{"formula": "Ga4 Zr5", "sg": "P63/mcm, no. 193", "xc": "DFT-r2SCAN", "volume [Å³/atom]": 19.4}
{"formula": "Be6 F17 K3 Li2", "sg": "R3, no. 146", "xc": "r²SCAN+rVV10", "theoretical energy band gap [eV]": 8.01}
{"formula": "Cu1 K2 P1", "sg": "Cmcm, no. 63", "case": "temperature: 300, doping: 20", "xc": "DFT-r2SCAN", "conductivity effective mass at an electron concentration of 10²⁰ cm⁻³ and 300 K [m₀]": 0.48, "Fermi surface complexity factor at 300 K for an electron concentration of 10²⁰ cm⁻³": 1.2, "doping-optimized n-type power factor at 300 K for a 10 fs scattering time [μW/(cm K²)]": 3.5, "best-axis power factor S²σ at optimal electron doping at 300 K for a relaxation time of 10 fs [μW/(cm K²)]": 7.0, "thermoelectric power factor (PF) anisotropy ratio, best/worst axis, with electron doping optimized for the best axis (T = 300 K)": 4.1, "conductivity effective mass at a hole concentration of 10²⁰ cm⁻³ and 300 K [m₀]": 3.02}
{"formula": "Ra2P2PoS5", "sg": "P1", "xc": "r²SCAN+D4", "D_calc [g cm⁻³]": 5.03}
{"formula": "Cs1 F6 Na1 Th1", "sg": "Cc, no. 9", "xc": "DFT-r2SCAN", "volume [Å³/atom]": 18.3}
{"formula": "As1 K1 Sn1", "sg": "P63mc, no. 186", "xc": "the RPA on formation and cohesion (on PBEsol's orbitals)", "remark": "from white Sn", "formation energy in the random phase approximation [eV per atom]": -0.48}
{"formula": "Be1 C1 N2", "sg": "Fdd2, no. 43", "xc": "DFT-r2SCAN", "magnetization M [Bohr magnetons per atom]": 0.00}
{"formula": "Hg2 I1 O1", "sg": "C2/c, no. 15", "xc": "DFT-r2SCAN", "D_calc [g cm⁻³]": 8.65, "energy relative to competing phases [meV/atom]": -1, "atomization energy per atom [eV per atom]": 1.62}
{"formula": "Mn2 Ru4 Sn1 V1", "sg": "P4/mmm, no. 123", "xc": "DFT-r2SCAN", "D_calc [g cm⁻³]": 9.98, "energy relative to competing phases [meV/atom]": 6, "atomization energy per atom [eV per atom]": 5.19, "total DOS at the Fermi energy [per eV per atom]": 0.61}
{"formula": "Mn1 Sn1 Te5", "sg": "I-4, no. 82", "xc": "r²SCAN+rVV10", "G-modulus [GPa]": 15.2, "elastic modulus [GPa]": 36.8}
{"formula": "CsAsO3", "sg": "Pbcm", "xc": "r²SCAN+rVV10", "compression modulus [GPa]": 31}
{"formula": "silver orthoborate-II", "sg": "R-3c, no. 167", "xc": "DFT-HSE06", "theoretical smallest direct gap [eV]": 2.62}